Computed values

1. HCOOH adsorbed on fluorinated rutile TiO2(110), with 5.2 terminal F and 5.2 bridging F per nm², coverage 0.87 per nm², intact: r2SCAN+rVV10 (remark: not checked against measurements; depends on the slab's thickness; the surface is metastable, as it has a lower form) E_ads (negative for stable adsorption) -0.42 eV
2. gas-phase ligand exchange Cu(dmap)2 + SiH(CH3)3 → CuH(dmap) + Si(CH3)3(OCH(CH2N(CH3)2)(CH3)), dmap: 1-dimethylamino-2-propoxide: PW6B95-D3(BJ)//ωB97X-D3(BJ) (remark: not checked against measurements; the saddle lies below the separated products) ΔH‡(298 K) relative to separated reactants on the doublet surface 37.2 kJ mol⁻¹
3. fluorinated α-Al2O3(0001), with 15.3 F per nm², ligand transfer F* + SiBr4 → Br* + SiFBr3, which hands Br to a top Al atom (originally bonded to 3 O and 3 F), 1.37 nm² cell: r2SCAN+rVV10 Bader charge of the reacting Al at the TS 2.60 e, Bader charge of the reacting F at the TS -0.92 e, Bader charge of the reacting Si at the TS 2.72 e, Bader charge of the reacting Br at the TS -0.66 e
4. amorphous In-Ga-Zn oxide (In:Ga:Zn = 1:4:1), Ga atom (bonded to 4 O; 3.02 Å from the defect) at interstitial H (charge +1; as a hydroxyl; nearest metals Ga at 2.3 Å, Ga at 2.4 Å, Ga at 2.7 Å, Ga at 3.0 Å and Ga at 3.0 Å): LAK on r2SCAN geometries (remark: such values missed their lab check; a learned potential made the glass) nuclear quadrupole coupling constant C_Q of ⁷¹Ga 12.2 MHz
5. thermal ALD of RhSi on Si-terminated MnP-type RhSi(011) (axes b < a < c) from Rh(acac)(CO)2, then Si2H6, doses: 10 Pa for 2 s then 100 Pa for 10 s, with 5 s purges, acac: acetylacetonate: a mean-field microkinetic model on optB88-vdW//rev-vdW-DF2 (worse than guessing on published processes) (remark: this model missed its lab check; growth from the precursor alone may be false; the precursor already loosens a ligand as it lands; the model has no sink for the precursor's carbon, so any that stays limits growth; saturation is unsure, as dense layers rebuild the surface; no growth of RhSi, with solid SiO2 favoured; that may be false, as this functional puts deposition too far uphill; not yet steady) net growth per cycle (GPC) of Rh at 400 °C 0.087 atoms/nm², net growth per cycle (GPC) of Si at 400 °C 0.12 atoms/nm²
6. (2×1) Si(001) with H termination everywhere else, band of the C-Si stretch of SiH3 bonded to C (mixed with the symmetric Si-C stretch of C bonded to four Si; one mode per cell) at the reacting site after the step Si2H6(g) → SiH3* + SiH3* (at the two atoms of one dimer (bare Si and bare C)), 2.4 nm² surface cell: r2SCAN+rVV10 (remark: the product may have lower forms) ⟨d⟩ of the stretching bonds 1.880 Å, Cartesian spring constant between the bonded atoms along the internuclear axis 12.8 eV/Å², share of the assigned vibration in the band 75 %
7. interstitial Ge in amorphous Ta4N, relaxed from the largest voids, site-averaged: r²SCAN (remark: a learned potential made the glass) Bader effective charge of Ge at the easiest hop's saddle, positive for electron loss -1.15 e, volume of the Bader basin of Ge at the easiest hop's saddle 18.8 Å^3, Ge magmom at the transition state of the easiest hop 0 μB, d_min(Ge–X), X = any atom, at the lowest-energy-barrier saddle point 2.51 Å
8. bare Ta(110), ordered monolayer of the phosphonic acid C11H25O4P (R-PO(OH)2 → RPO3H* + ½ H2, R = 11-hydroxyundecyl): rev-vdW-DF2 (remark: this kind of calculation missed its lab check) grafting density σ with minimum energy per molecule (σ = 3.72, 4.35 or 5.21) 4.35 molecules/nm²
9. extra oxygen atom in an interstitial position near the SiO2/SiC(11-20) boundary (4H polytype), d = 0.0 Å from interface 1 into a-SiO2, bonding: 3 Si (q = +2), 2 Si (q = -2): HSE06 (remark: one site in one model; the defect moves or rebonds away from this site) total spin magnetization in charge state -2 0.00 μB, distance from the O atom to its nearest bonded neighbor, Si, in the -2 charge state 1.575 Å, net atomic charge on the O atom from IAO population analysis, charge state -2 -0.90 e
10. amorphous Ga-Zn oxide (Ga:Zn = 1:5), Zn atom (bonded to 4 O at 1.96 to 1.99 Å), defect-free, quenched sample 3: HSE06 on r2SCAN geometries (remark: such values missed their lab check; a learned potential made the glass) nuclear quadrupole coupling constant C_Q of ⁶⁷Zn 31.1 MHz
11. Pt in Fm-3m, Rh on Pt's site: PBEsol (remark: this method missed its lab check) Ω_rel -1.5 Å^3, biaxial strain coefficient of the formation energy, (111) plane, tensile strain positive 21 meV/%, strain derivative of the defect formation energy under uniaxial tension along [100] 5 meV/%
12. niobium trialuminide in I4/mmm, no. 139, D0₂₂, (001)[010] shear, other stress components relaxed: RPBE τ_true at shear strain γ = 1.4% 1.40 GPa, τ_true at shear strain γ = 3.5% 3.48 GPa, τ_true at shear strain γ = 7% 6.79 GPa, τ_true at shear strain γ = 10.5% 9.79 GPa, τ_true at shear strain γ = 14% 12.4 GPa, τ_true at shear strain γ = 17.5% 14.4 GPa
13. amorphous In-Zn oxide (In:Zn = 5:1), Zn atom (bonded to 4 O; 3.72 Å from the defect) at interstitial H (charge -1; as H on metal; nearest metals In at 1.8 Å, In at 2.3 Å, In at 2.5 Å, In at 3.1 Å and In at 3.1 Å): LAK on r2SCAN geometries (remark: such values missed their lab check; a learned potential made the glass; usually not the lowest form at this charge; includes a lasting rearrangement of the glass) nuclear quadrupole coupling constant C_Q of ⁶⁷Zn 18.5 MHz
14. fourth intermediate in the aqueous cleavage of the Si-N bond of Si(NH2)2-NH in the ring Si(NH2)2NH(SiH2NH)3 (a cluster model of silicon nitride) by acid hydrolysis with H3O⁺, 3 further explicit waters, etchant at 1 mol/L, associative path; at this point: adduct: ωB97M-V/SMD//B3LYP-D4 bond order (Wiberg) of the Si–N linkage to the departing fragment 0.44, intrinsic atomic orbital (IAO) charge on the Si center 1.74 e, IAO charge on the leaving N -0.94 e, WBI(Si–O, new bond) 0.74
15. gas-phase dissociation NbCl4(NHMe) → NbCl3(NHMe) + Cl: CCSD(T)//ωB97X-D3(BJ) (remark: not checked against measurements; some of this molecule's thresholds have a large triples correction) BDE at 0 K 3.08 eV
16. pristine Mo(110), band of the rock of CH3 bonded to C (mixed with the twist of CH2 bonded to C and Zn; the 5th highest in wavenumber of 5 such; one mode per cell) at the reacting site after the step ZnEt2 → ZnEt* + Et*, 1.1 nm² surface cell: PBEsol (remark: such values missed their lab check in r2SCAN+rVV10; the product may have lower forms) harmonic frequency 866 cm-1
17. aluminum nitride, point defect Pt_Al, spin magnetic moments of 2 and 1 μB in charge states -1 and -2, respectively: DD-r2SCAN (remark: such values missed their lab check) free-to-bound emission linewidth at 0 K (electron capture in charge state -1) 0.38 eV, photoluminescence linewidth at 0 K for recombination of a valence-band hole with the defect in charge state -2 0.42 eV
18. gas-phase dissociation NiMe2(cod)⁻ → NiMe(cod)⁻ (rearranged) + CH3, cod: 1,5-cyclooctadiene: ωB97M-V//ωB97X-D3(BJ) (remark: not checked against measurements; the double hybrid and the other functionals disagree) energy of dissociation at 0 K 2.11 eV
19. GeH2(SiH3)-SiH3 + H2O2 reaction in water (Ge–Si bond oxidation, cluster model of SiGe), 1 mol/L etchant, direct one-step oxidation, no extra explicit H2O: ωB97M-V/SMD//B3LYP-D4 (remark: this method missed its lab check; ωB97M-V's barriers for Ge and SiGe are far above those from measured etch rates) ΔG‡(25 °C, largest rise from reactants or any earlier minimum) 159.0 kJ mol⁻¹, log10 of the Eyring rate constant per bond (s⁻¹) at 25 °C and 1 M etchant -15.1, common logarithm of the per-bond second-order rate constant k2 in L mol⁻¹ s⁻¹ (Eyring theory, 25 °C, infinite dilution) -15.1
20. alpha-tin monoxide in P4/nmm, no. 129, Y_Sn-Y_Sn complex, charge +2, atom: O with 2 Y at 2.12 to 2.19 Å, 1 Sn at 2.20 Å and 1 O at 2.70 Å, part of the defect: r2SCAN ΔSCF (remark: such values missed their lab check) O 1s core-level shift (CLS) referenced to the ideal bulk crystal -0.13 eV, O 1s BE shift due to initial-state effects, relative to the perfect lattice -0.45 eV, core-hole screening component of the oxygen 1s XPS chemical shift vs. the defect-free crystal 0.32 eV
21. amorphous In-Zn-O with In:Zn = 1:5, O atom (neighbours Zn at 1.88 Å (which has 3 O), Zn at 2.03 Å (4 O), Zn at 2.03 Å (5 O), In at 2.15 Å (6 O)), quenched structure 6, no defects: LAK ΔSCF on r2SCAN geometries (remark: not checked against measurements; a learned potential made the glass) ΔEB(O 1s) with respect to the pristine-film O average -0.02 eV
22. α-cristobalite SiO2(101) with a single-silanol density of 4.9 nm⁻², reaction O-SiCl3* + OH → O-SiCl2(OH)* + Cl (ligand's substitution by a radical; following O-H* + SiCl4 → O-SiCl3* + HCl; the grafted Si is bonded to one O of the surface), cell area 1.63 nm²: rev-vdW-DF2//r2SCAN+rVV10 (remark: not checked against measurements) ΔE_ads of the pre-reaction complex (negative when bound) -0.20 eV, energy of the separated products relative to the separated reactants -0.96 eV, reaction energy from separated reactants to separated products at the most favorable site found -1.21 eV, ΔE_rxn from separated reactants to products still adsorbed on the surface -1.43 eV, desorption energy E_des of the gaseous product 0.47 eV
23. gas-phase dissociative ionization e⁻ + PH2(NMe2) → PH2 + NMe2⁺ (rearranged) + 2 e⁻: CCSD(T)//ωB97X-D3(BJ) (remark: not checked against measurements) thermochemical reaction threshold ΔE(0 K) 8.54 eV
24. aluminum vacancy (V_Al) in the vicinity of the Al2O3/Al0.25Ga0.75N(0001) interface, 4.1 Å into the Al0.25Ga0.75N from interface 2, the N face, (000-1), of Al0.25Ga0.75N against Al2O3, at a site bonded to 4 N, Fermi level at the VBM of Al0.25Ga0.75N, against fcc Al: HISS (remark: one site in one model; a broken-symmetry spin state; a hybrid's energy for a metal is a doubtful reference; not checked against measurements) E_form(q = +1) 8.43 eV
25. 3R-molybdenum disulfide in R3m, no. 160, point defect Br_S, at the 3a Wyckoff position, CN = 3 (Mo), d_avg = 2.40 Å, Δμi = 0 for all exchanged species, referenced to the pure elements: rev-vdW-DF2 with HSE06 band edges (remark: not checked against measurements) formation energy for EF in the middle of the band gap 1.58 eV, most stable charge state with the Fermi level at midgap 1 e
26. wurtzite Al0.67Sc0.33N(0001) capacitor with Ru(0001) electrodes under short-circuit boundary conditions, 8 cation planes thick, ordered alloy with zigzag chains of the rarer cation, hcp Ru strained to fit the film, abrupt single-domain model, with 1/3 N added for each outermost cation at its top interface, polarized toward the top interface, planes counted from the interface that the polarization points away from: r2SCAN+rVV10 (remark: not checked against measurements) out-of-plane polar off-centering of cations relative to anions in cation plane 1 0.51 Å, out-of-plane polar off-centering of cations relative to anions in cation plane 2 0.51 Å, out-of-plane polar off-centering of cations relative to anions in cation plane 3 0.52 Å, out-of-plane polar off-centering of cations relative to anions in cation plane 4 0.52 Å, out-of-plane polar off-centering of cations relative to anions in cation plane 5 0.52 Å, out-of-plane polar off-centering of cations relative to anions in cation plane 6 0.51 Å
27. pristine Ru(0001), gain peak (mostly the umbrella of CH3 bonded to Pt) in the infrared difference spectrum (after less before, reacting groups only, field normal to the surface, 20 cm-1 line width) of the step Pt(MeCp)Me3 → C9H15Pt* + H* (Pt(MeCp)Me3 dissociates at a C-H bond of the ring's methyl), 1.0 nm² surface cell: r2SCAN+rVV10 (remark: such values missed their lab check in r2SCAN+rVV10; the product may have lower forms) harmonic frequency 1281 cm-1
28. amorphous phase of In-Ga-Zn-O with 3:1:1 cation stoichiometry, O atom (bonded to 2 In and 1 Ga at 1.90 to 2.11 Å), quenched structure 8, no defects: HSE06 on r2SCAN geometries (remark: such values missed their lab check; a learned potential made the glass) ¹⁷O quadrupole coupling constant (C_Q) 5.29 MHz
29. diamond-cubic Ge in Fd-3m, Sn on Ge's site next to interstitial F, at the measured lattice, charge +1, C1 but nearly Cs symmetry, atom: the defect's F, with 1 Ge and 1 Sn as neighbours: r²SCAN Ge–F–Sn bond angle 136 °
30. Co-Sn compound CoSn in P6/mmm, no. 191, CoSn-type phase, under pure shear stress on (0001) along [-12-10]: r²SCAN (remark: run without spin, though a magnetic state lies lower at the highest stress) Co-Sn bond length (most elongated bond of this type) under a shear strain of 17.5% 2.822 Å, Co-Sn bond length (most elongated bond of this type) under a shear strain of 21% 2.879 Å, Co-Sn bond length (most elongated bond of this type) under a shear strain of 24.5% 2.938 Å, Co-Sn bond length (most elongated bond of this type) under a shear strain of 28% 2.997 Å, Co-Sn bond length (most elongated bond of this type) under a shear strain of 31.5% 3.057 Å, Co-Sn bond length (most elongated bond of this type) under a shear strain of 35% 3.118 Å
31. polar orthorhombic (Pca21) ZrO2 with Ca on 6.25% of the cation sites and Nb on 12.5% of the cation sites, stress-free, one Zr26Nb4Ca2O64 SQS, monodomain, 1 = long axis, 3 = polarization direction with fluorite as the nonpolar reference: r²SCAN (remark: not checked against measurements) 33 component of the piezoelectric strain tensor d -1.1 pm/V, 31 component of the piezoelectric strain tensor d -6.3 pm/V, 32 component of the piezoelectric strain tensor d -3.2 pm/V, 15 component of the piezoelectric strain tensor d -3.5 pm/V, 24 component of the piezoelectric strain tensor d 14.4 pm/V, d33,f (clamped film, along c) -3.75 pm/V
32. intermediate for Si-O bond breaking in wet etching of SiGe by aqueous HF2⁻ (cluster model Si(GeH3)3-OH), 3 further explicit waters, etchant at 1 mol/L, associative path; at this point: adduct: ωB97M-V/SMD//B3LYP-D4 bond order (Wiberg) of the Si–O linkage to the departing fragment 0.44, intrinsic atomic orbital (IAO) charge on the Si center 0.73 e, IAO charge on the leaving O -0.82 e, WBI(Si–F, new bond) 0.39